Simulation summary

GeHf3O8 (C2)
functional: DFT (PBEsol)
effective mass of electrons: 0.71 m0

AlGa6N7 (C2/m, #12)
functional: DFT (PBE)
remark: doubtful
effective mass of electrons: 0.24 m0

ZrAl2BaO6 (R32, #155)
functional: RPBE
effective mass of electrons: 1.34 m0

AlYLa2O6 (P3m1, #156)
functional: DFT (PBE)
effective mass of electrons: 0.62 m0

SnPtS4, sheet, +3% uniaxial strain along a shortest lattice vector
functional: GLLB-SC
effective mass of electrons: 0.58 m0

WZrAg2O6 (R-3, #148)
functional: DFT (PBEsol)
effective mass of electrons: 0.48 m0

TiCs2Cl6 (Fm-3m, #225)
functional: PW91
effective mass of electrons: 3.43 m0

TiC2O6 (C222)
functional: PW91
effective mass of electrons: 1.97 m0

ordered Sn0.5Si0.5O2 (Pc, #7), +2% biaxial strain in the (001) plane
functional: TPSS
effective mass of electrons: 0.61 m0

ordered Mg0.25Zn0.75O (P3m1, #156), +1% biaxial strain in the (11-20) plane
functional: DFT (PBEsol)
effective mass of electrons: 0.19 m0

ordered Zn2Ge0.5Si0.5O4 (I-4, #82), +2% uniaxial strain along [110], other dimensions held
functional: DFT (PBE)
effective mass of electrons: 0.28 m0

zircon-type ScPO4 (I41/amd, #141), +1% biaxial strain in the (001) plane, other dimensions held
functional: DFT (PBEsol)
remark: doubtful
effective mass of electrons: 4.13 m0

defect chalcopyrite Al2CdTe4 (I-4, #82)
functional: r2SCAN+rVV10
effective mass of electrons: 0.31 m0

α-NaS, +1.6% biaxial strain in the (0001) plane
functional: PBE+D3(BJ)
effective mass of electrons: 0.38 m0

ordered GaAs0.25P0.75 (P-43m, #215), -1.2% uniaxial strain along [110]
functional: DFT (PBE)
effective mass of electrons: 0.10 m0

SrAl2TiO6 (I-42m)
functional: DFT (r2SCAN)
effective mass of electrons: 1.43 m0